| Compound | System | Theory | Remark | Overall reaction energy per removed atom [eV] |
|---|---|---|---|---|
| (111) surface of CaF2 | reaction Ca* + 2 F* + HI(g) → Ca vacancy + CaFI(g) + HF(g) at a top Ca atom (originally bonded to 7 F), 1.52 nm² surface cell | rev-vdW-DF2//r²SCAN+rVV10 | r2SCAN+rVV10 missed its lab check on which materials etch | 5.70 |
| (110) face of alpha-PdCl2 | reaction Pd* + 2 Cl* + en(g) → Pd vacancy + PdCl2(en)(g) (en = ethylenediamine) at a top Pd atom (originally bonded to 4 Cl), 1.55 nm² surface cell | HSE06-D3(BJ)//r²SCAN+rVV10 | not checked against measurements | 2.49 |
| amorphous HfOF2 | reaction Hf* + 4 F* + 2 C2H6(g) → Hf vacancy + HfF2(C2H5)2(g) + 2 HF(g) at a top Hf atom (originally bonded to 6 F), 1.39 nm² cell | ωB97M-V//r²SCAN+rVV10 | r2SCAN+rVV10 missed its lab check on which materials etch; one site of one small amorphous model | 7.80 |
| fluorinated m-HfO2(-111) with 18.3 F/nm² | reaction Hf* + 4 F* + H(Me2amd)(g) → Hf vacancy + HfF3(Me2amd)(g) + HF(g) (Me2amd = N,N'-dimethylacetamidinate) at a top Hf atom (originally bonded to 6 F; already out on the surface, 6.3 Å from its lattice site), surface: rebuilt, cell area: 1.31 nm² | r²SCAN+rVV10 | this method missed its lab check on which materials etch; the surface has many rebuilt forms, and lower ones may exist; the surface is metastable, as it has a lower form | 2.79 |
| LaCl3(10-10) | reaction La* + 3 Cl* + 2 SMe2(g) → La vacancy + LaCl3(SMe2)2(g) at a top La atom (originally bonded to 8 Cl), 1.96 nm² cell | ωB97M-V//r²SCAN+rVV10 | not checked against measurements | 3.42 |
| (001) surface of CuCl2 | reaction Cu* + 2 Cl* + iPrOH(g) → Cu vacancy + CuCl(OiPr)(g) + HCl(g) at a top Cu atom (originally bonded to 4 Cl), 1.67 nm² surface cell | rev-vdW-DF2//r²SCAN+rVV10 | r2SCAN+rVV10 missed its lab check on which materials etch; a lower magnetic state may exist; its electronic state is in doubt | 3.23 |
| (10-14) surface of MnCl2 | reaction Mn* + 2 Cl* + 2 C2H6(g) → Mn vacancy + Mn(C2H5)2(g) + 2 HCl(g) at a top Mn atom (originally bonded to 5 Cl), 1.58 nm² surface cell | rev-vdW-DF2//r²SCAN+rVV10 | r2SCAN+rVV10 missed its lab check on which materials etch | 6.79 |
| CdF2(111) | reaction Cd* + 2 F* + 2 NH3(g) → Cd vacancy + CdF2(NH3)2(g) at a top Cd atom (originally bonded to 7 F), 1.50 nm² cell | HSE06-D3(BJ)//r²SCAN+rVV10 | not checked against measurements | 2.71 |